Simulation summary

MACE-MPA-0 (machine-learned potential) run on (11-20)-oriented trigonal BaZn2Sb2 surface (P-3m1), 6.8 Å thick film finished: E_surf = 0.39 J/m²
DFT-HSE06 run on (110)-oriented monoclinic BaScTe3 surface (C2/m), 11.0 Å thick film finished: valence band maximum below the vacuum level = 4.44 eV
DFT-PBEsol run on triclinic GaPO2S2 (P1), antimony substituting for phosphorus, 1/6 substitution finished: calculated largest eigenvalue gap in the neighborhood of the Fermi level = 1.914 eV, calculated HOMO-LUMO gap = 1.914 eV
DFT-HSE06 run on trigonal Mo2C (P-31m), nitrogen substituting for carbon (site 1 of 2), 1/9 substitution finished: N(E) within ~0.4 eV of E_F = 0.519 states/eV per atom
r²SCAN+SOC run on orthorhombic Y5Pd2Ag (Fmmm), neutral yttrium vacancy (3-fold site), 32-atom simulation cell, with respect to the elemental phases (remark: doubtful: it includes the strain energy of another functional's geometry) finished: ΔE_f = 1.89 eV
TM run on trigonal BaLaAu2Zn2 (P-3m1) (remark: doubtful: it includes the strain energy of another functional's geometry) finished: formation enthalpy = -0.48 eV/atom
DFT-r2SCAN run on monoclinic Co2AgCu2Al5 (Cm), neutral copper self-interstitial, 30-atom simulation cell (remark: doubtful: the average over energy may be far from the value at the Fermi level itself, and can even change the other way) finished: N(E) within ~0.4 eV of E_F = 0.362 states/eV per atom
r²SCAN+SOC run on (010)-oriented monoclinic CaAu3Sn3 surface (P21/m), 9.4 Å thick film finished: N(E) within ~0.2 eV of E_F = 0.369 states/eV per atom
PBEsol+DMFT run on tetragonal Co4PdAl5 (P4/mmm) finished: largest screened d-shell local moment in the paramagnetic phase = 0.150 μB, maximum short-time (τ = 0) d-shell moment = 1.323 μB, quasi-particle mass in units of the bare band mass = 1.314
MS-PBEl run on PtGeS2Se (C2/m), P substituting for S (2-fold site), 12.5% P finished: total spin magnetic moment of the cell = 1 μB, maximum spin magnetic moment on a single atom = 0.341 μB
MACE-MPA-0 (machine-learned potential) run on cubic Zr2Ag3PdSn2 (Pn-3m) (remark: doubtful: the cell and its end members may not have kept one structure) finished: ΔH_mix relative to ZrPd2Sn (Fm-3m) and ZrAg2Sn (Fm-3m) = -11.37 meV per atom
PET-OMAD-S+D3(BJ) (machine-learned potential) run on Cs4Te5Se (Cm) finished: formation enthalpy = -0.76 eV/atom
HISS run on tetragonal La2Cu4Ga3Sn (P-4m2) finished: N(E) within ~0.4 eV of E_F = 0.409 states/eV per atom
DFT-r2SCAN run on triclinic ordered PbS0.625Se0.375 (P-1), bismuth substituting for selenium (site 1 of 2), 1/6 substitution finished: calculated largest eigenvalue gap in the neighborhood of the Fermi level = 0.410 eV, calculated HOMO-LUMO gap = 0.000 eV
BLYP+D3 run on monoclinic ordered Mg0.5Cd0.5Se0.25Te0.75 (Pm) finished: conduction-band effective mass = 0.14 m_e
DFT-PBEsol run on (100)-oriented tetragonal BaMnPF surface (P4/nmm), 7.9 Å thick film finished: calculated VBM–CBM gap = 0.00 eV